Simulation summary

detailed balance with unit sticking on r2SCAN+rVV10//rev-vdW-DF2 gives Al(C2H5)2(dmap) adsorbed on Al-terminated Ni2Al3(10-11) (dmap: 1-dimethylamino-2-propoxide) (remark: the same calculation in rev-vdW-DF2 missed its lab check on binding energies) a log10(k_des/s⁻¹) at 200 °C of -2.8, a log10(k_des/s⁻¹) at 300 °C of 0.9 and a log10(k_des/s⁻¹) at 400 °C of 3.5. detailed balance with unit sticking on r2SCAN+rVV10//rev-vdW-DF2 predicts that Ru(CO)₄ adsorbed on the Al/Ru-terminated RuAl(110) surface (remark: the same calculation in rev-vdW-DF2 missed its lab check on binding energies; a bond is so stretched that an adsorbate may be little more than its pieces; a ligand is bound by another atom than usual; the slab's lower magnetic state isn't used) has a log10(k_des/s⁻¹) at 200 °C of -45.3, a log10(k_des/s⁻¹) at 300 °C of -33.8 and a log10(k_des/s⁻¹) at 400 °C of -25.7. detailed balance with unit sticking on optB88-vdW//rev-vdW-DF2 gives AlH2(Me-amd) adsorbed on Al-terminated θ-CuAl2(001) (Me-amd: N,N'-dimethylacetamidinate) (remark: the same calculation in rev-vdW-DF2 missed its lab check on binding energies) a log10(k_des/s⁻¹) at 200 °C of -1.8 and a log10(k_des/s⁻¹) at 300 °C of 2.2. detailed balance with unit sticking on optB88-vdW//rev-vdW-DF2 gives CH₂CHCHCH₂(ads) on Ir(100) (remark: the same calculation in rev-vdW-DF2 missed its lab check on binding energies) a log10(k_des/s⁻¹) at 200 °C of -12.3, a log10(k_des/s⁻¹) at 300 °C of -7.0 and a log10(k_des/s⁻¹) at 400 °C of -3.2. detailed balance with unit sticking on RPBE//rev-vdW-DF2 predicts that Si₂H₆ adsorbed on the Si/Ti-terminated Ti₅Si₃(0001) surface (remark: the same calculation in rev-vdW-DF2 missed its lab check on binding energies; the program warned about an electronic state) has a log10(k_des/s⁻¹) at 200 °C of -1.0, a log10(k_des/s⁻¹) at 300 °C of 2.1 and a log10(k_des/s⁻¹) at 400 °C of 4.2. detailed balance with unit sticking on RPBE//rev-vdW-DF2 gives RhCl(PF3)2 adsorbed on Rh(100) (remark: the same calculation in rev-vdW-DF2 missed its lab check on binding energies; a bond is so stretched that an adsorbate may be little more than its pieces; some starts fell apart, so it may be short-lived) a log10(k_des/s⁻¹) at 200 °C of -4.3, a log10(k_des/s⁻¹) at 300 °C of -0.6 and a log10(k_des/s⁻¹) at 400 °C of 2.0. detailed balance with unit sticking on rev-vdW-DF2 predicts that SiH₃CH₂CHCH₂ adsorbed on the Co/Si-terminated CoSi₂(110) surface (remark: this method missed its lab check on binding energies) has a log10(k_des/s⁻¹) at 200 °C of 4.3, a log10(k_des/s⁻¹) at 300 °C of 6.7 and a log10(k_des/s⁻¹) at 400 °C of 8.3. detailed balance with unit sticking on rev-vdW-DF2 predicts that AlH2(Me-amd) adsorbed on Al-terminated NiAl(100) (Me-amd: N,N'-dimethylacetamidinate) (remark: this method missed its lab check on binding energies) has a log10(k_des/s⁻¹) at 200 °C of -17.6, a log10(k_des/s⁻¹) at 300 °C of -10.8 and a log10(k_des/s⁻¹) at 400 °C of -6.1. detailed balance with unit sticking on RPBE//rev-vdW-DF2 predicts that ZrF3 adsorbed on Si-terminated ZrSi2(021) (axes c < a < b) (remark: the same calculation in rev-vdW-DF2 missed its lab check on binding energies) has a log10(k_des/s⁻¹) at 200 °C of -2.9, a log10(k_des/s⁻¹) at 300 °C of 0.7 and a log10(k_des/s⁻¹) at 400 °C of 3.2. detailed balance with unit sticking on r2SCAN+rVV10//rev-vdW-DF2 gives C2H2 adsorbed on Al/Cu-terminated η2-CuAl(001) (axes b < c < a) (remark: the same calculation in rev-vdW-DF2 missed its lab check on binding energies) a log10(k_des/s⁻¹) at 200 °C of -4.9, a log10(k_des/s⁻¹) at 300 °C of -1.1 and a log10(k_des/s⁻¹) at 400 °C of 1.5. detailed balance with unit sticking on r2SCAN+rVV10//rev-vdW-DF2 predicts that AlCpI2 adsorbed on Al-terminated D023-ZrAl3(110) (remark: the same calculation in rev-vdW-DF2 missed its lab check on binding energies; some starts fell apart, so it may be short-lived) has a log10(k_des/s⁻¹) at 200 °C of -7.5, a log10(k_des/s⁻¹) at 300 °C of -3.1 and a log10(k_des/s⁻¹) at 400 °C of -0.1. detailed balance with unit sticking on rev-vdW-DF2 predicts that CH₃Br surface species on a Mo₅Si₃(110) slab with silicon termination (remark: this method missed its lab check on binding energies) has a log10(k_des/s⁻¹) at 200 °C of 9.4, a log10(k_des/s⁻¹) at 300 °C of 10.4 and a log10(k_des/s⁻¹) at 400 °C of 11.0. detailed balance with unit sticking on rev-vdW-DF2 predicts that Al(Me-amd)Cl₂ surface species on Al/Co-terminated CoAl(110) (Me-amd: N,N'-dimethylacetamidinate) (remark: this method missed its lab check on binding energies) has a log10(k_des/s⁻¹) at 200 °C of -0.8 and a log10(k_des/s⁻¹) at 300 °C of 2.9. detailed balance with unit sticking on optB88-vdW//rev-vdW-DF2 predicts that BHF₂(ads) on Pt(111) (remark: the same calculation in rev-vdW-DF2 missed its lab check on binding energies; some starts fell apart, so it may be short-lived) has a log10(k_des/s⁻¹) at 200 °C of 13.3, a log10(k_des/s⁻¹) at 300 °C of 13.4 and a log10(k_des/s⁻¹) at 400 °C of 13.4. detailed balance with unit sticking on rev-vdW-DF2 gives the C₆H₆ adsorbate on a Si/Ti-terminated (131) slab of C54-type TiSi₂ (bulk axes a < b < c) (remark: this method missed its lab check on binding energies) a log10(k_des/s⁻¹) at 200 °C of 2.0, a log10(k_des/s⁻¹) at 300 °C of 4.5 and a log10(k_des/s⁻¹) at 400 °C of 6.3. detailed balance with unit sticking on RPBE//rev-vdW-DF2 predicts that Mo(CO)₆(ads) on Mo(111) (remark: the same calculation in rev-vdW-DF2 missed its lab check on binding energies) has a log10(k_des/s⁻¹) at 200 °C of 0.2.